DFT results

Calculations on an O vacancy with added H near the interface of SiO$_{2}$ on the polar faces of 4H-SiC (3.1 Å deep in amorphous SiO$_{2}$ measured from interface 1, SiO$_{2}$ on the (0001) Si face of 4H-SiC) with TASK (remark: one site in one model; one charge is only metastable; its rebonding leaves an atom further out short of a bond; the same calculation in HSE06 missed its lab check) yield an ε(0/-1) − E$_{VBM}$, 4H-SiC of 3.20 eV.